Computed values

Q: What does r2SCAN meta-GGA give for S on Ge's site at the 30° Shockley partial in Ge [Fd-3m] (Burgers vector 1/6⟨112⟩, line along ⟨110⟩, glide plane (111), core structure: glide set, with its core atoms paired along the line, one defect per 16.1 Å of line)?
A: The distance from S to its nearest atom (at the core, charge 0) is 2.32 Å, the Löwdin charge of S (at the core, charge 0) is -0.17 e, the distance of its best site from the core's centre (charge 0) is 1.0 Å and the excess Voronoi volume of its best site in the clean core (charge 0) is 1.7 %.

Q: What does r2SCAN+rVV10 give for a shorted capacitor of wurtzite Al0.67Sc0.33N (0001) between Pt(111) electrodes (8 cation planes thick, ordered alloy with zigzag chains of the rarer cation, fcc Pt strained to fit the film, abrupt single-domain model, with Ti in place of the metal of the electrode's first plane at its top interface, polarized away from the top interface, at the interface that the polarization points toward) (remark: not checked against measurements; an electrode reconstructed)?
A: The distance from the film's outermost cations to the electrode's first plane is 2.40 Å, the buckling of the electrode's first plane is 0.09 Å, the Bader charge of the nearer half of the electrode is -5.89 e/nm², the mean Bader charge of the film's outermost N is -2.18 e and the greatest height of the film's N beyond its outermost cations is -0.51 Å.

Task: estimate the HSE06 hybrid DFT result for interstitial Fe in BN [F-43m] (in the lowest form on its migration path) (remark: a rival form or path lies close; not checked against measurements).
Answer: lowest principal value of the elastic dipole (positive if it expands the crystal) (charge 0) 25.8 eV, middle principal value of the elastic dipole (positive if it expands the crystal) (charge 0) 48.0 eV and highest principal value of the elastic dipole (positive if it expands the crystal) (charge 0) 48.0 eV

Q: What does RPBE//rev-vdW-DF2 give for adsorbed cyclo[CH(SiI)CHCHCHCH] → adsorbed cyclopentadienyl + adsorbed SiI on TiSi₂(131) in the C54 structure, Si/Ti-terminated, axes a < b < c?
A: The activation barrier from the adsorbed reactant is 0.79 eV.

Task: estimate the r2SCAN+rVV10 result for wurtzite ZnO doped with In (8.33% of cation sites), charge-compensated by cation vacancies (4.17% of cation sites) (stress-free, one quasi-random Zn42In4O48 cell).
Answer: effective coordination number of Zn 4.0, mean bond length of Zn 1.968 Å, effective coordination number of In 4.2, mean bond length of In 2.081 Å, effective coordination number of O 3.8 and mean bond length of O 1.975 Å

Q: What does HSE06 hybrid DFT give for the La-H pair (La(Hf)–Hᵢ) in polar orthorhombic hafnia [Pca2₁] (charge +1, spin 1/2, about C1 symmetry, nucleus: Hf with 7 O at 2.02 to 2.26 Å, 4.02 Å from the atom with the most spin) (remark: a lower, rearranged state exists; the electron may be partly the host's own; the isotropic part lacks core polarization)?
A: The isotropic ¹⁷⁷Hf hyperfine coupling a is 14.7 MHz and the axial ¹⁷⁷Hf hyperfine coupling b (A∥ = a + 2b) is 4.84 MHz.

Task: estimate the LAK on r2SCAN geometries result for a Ga atom (bonded to 4 O; 2.43 Å from the defect) at interstitial H (charge -1; as a hydroxyl; nearest metals Zn at 2.4 Å, Ga at 2.4 Å, Ga at 2.4 Å, Zn at 2.5 Å and Ga at 2.6 Å) in amorphous Ga-Zn oxide (Ga:Zn = 2:1) (remark: such values missed their lab check; a learned potential made the glass; metals trap two of the electrons; includes a lasting rearrangement of the glass).
Answer: quadrupole coupling C_Q of ⁷¹Ga 12.4 MHz

Task: estimate the harmonic transition-state theory on r2SCAN+rVV10//rev-vdW-DF2 result for the reaction SiHF2* → SiF2* + H* on Rh(100) (remark: the same calculation in rev-vdW-DF2 missed its lab check on barriers; no saddle was found on the path).
Answer: log10 of the forward rate constant in s⁻¹ (200 °C) 13.0, log10 of the forward rate constant in s⁻¹ (300 °C) 13.1, log10 of the forward rate constant in s⁻¹ (400 °C) 13.1 and log10 of the backward rate constant in s⁻¹ (300 °C, per site at unit coverages) 2.7

Task: estimate the r2SCAN ΔSCF result for the nearest metal to an H on metal at interstitial H (charge -1) in a-InGaZnO (In:Ga:Zn = 2:1:1) (remark: not checked against measurements; a learned potential made the glass; some sites include a lasting rearrangement of the glass; most sites probably have a lower form).
Answer: scatter (1σ) of the core-level Ga 2p binding-energy shift (over 8 sites where that is Ga) 0.34 eV

Q: What does rev-vdW-DF2 give for Al(EtCp)I2 adsorbed on Al-terminated Ni2Al3(10-11) (remark: an adsorbate's ring lies on the surface, and has nearly left its metal; some starts fell apart, so it may be short-lived)?
A: The zero-point energy change on adsorption is -0.09 eV, the net Bader charge on the adsorbate is -2.27 e, the work function change on adsorption (one adsorbate per 1.93 nm²) is 0.01 eV and the highest harmonic wavenumber of the adsorbate is 3033 cm-1.

Task: estimate the r2SCAN+rVV10 result for the band of the Mo-O stretch of O bonded to Mo and Si (mixed with the Si-O stretch of O bonded to Mo and Si; one mode per cell) at the reacting site before the step O-MoCl4* + H2S → O-MoCl3(SH)* + HCl (earlier: MoCl5 binds at O-H and loses Cl as HCl) on α-cristobalite SiO2(101) with 4.9 single silanols per nm² (1.6 nm² cell) (remark: not checked against measurements).
Answer: infrared intensity (per cell, field normal to the surface) 430 km/mol

Task: estimate the r2SCAN meta-GGA result for an O atom (bonded to 4 Zn; 3.16 Å from the defect) at interstitial H (charge -1; as a hydroxyl; nearest metals In at 2.4 Å, Zn at 2.5 Å, Zn at 2.5 Å, In at 2.6 Å and Zn at 3.4 Å) in a-In-Zn-O (cation ratio In:Zn = 1:2) (remark: not checked against measurements; a learned potential made the glass; it may ionize in a larger cell; metals trap two of the electrons, and in HSE06 such forms are almost never as stable as charge +1; without the cell's charged background, about 0.2 eV higher per unit of positive charge; with the core hole its sign may differ).
Answer: initial-state O 1s binding-energy shift (relative to its element's mean in the defect-free film) 0.28 eV and initial-state O 1s binding-energy shift (relative to the same atom without the defect) 0.08 eV

Task: estimate the HSE06 at r2SCAN's lattice result for the Si-Ti pair (Si(Ga)–Ti(Ga)) in β-gallium(III) oxide (charge +1, at a 4-fold site of Ga and a 6-fold site of Ga, Cs symmetry).
Answer: mean distance from Si to 4 O neighbours (for the defect's Si) 1.647 Å

Q: What does optB88-vdW on rev-vdW-DF2 geometries give for an ordered monolayer of the carboxylic acid C12H24O2 (R-COOH → RCOO* + H*, R = undecyl, H* on a surface anion) on bare rutile TiO2(110) (5.23 molecules per nm², 2 per cell) (remark: this kind of calculation missed its lab check; sensitive to the slab's thickness; such changes were mostly too negative; not every molecule is bonded to the surface; protons moved, so the layer isn't quite the equation's product)?
A: The change in work function on coating (the step in the vacuum level, with no band bending) is -2.04 eV.

Task: estimate the RPBE on r2SCAN geometries result for Sb diffusion by exchange with a vacancy in dititanium nitride [P4₂/mnm] (on Ti's site, paired with a vacancy of Ti, rich limits set by the pure elements or spontaneous vacancies, ignoring other compounds) (remark: the same calculation in r2SCAN missed its lab check; may not be converged with the cell's size; diffusion in real samples may be far faster).
Answer: activation energy of diffusion with equilibrium vacancies (Ti-rich) 3.85 eV and activation energy of diffusion with equilibrium vacancies (N-rich) 2.08 eV

Q: What does DD-RSH-CAM give for the Ag interstitial (Agᵢ) in Aurivillius-phase strontium bismuth tantalate [Cmc2₁] (remark: a lower state may be missing; less sure for a partly filled d or f shell; a charge may not be stable; this method missed its lab check)?
A: The transition level above valence band (+3/+2) is 1.19 eV, the transition level below conduction band (+3/+2) is 3.25 eV, the transition level above valence band (+2/+1) is 1.32 eV and the transition level below conduction band (+2/+1) is 3.11 eV.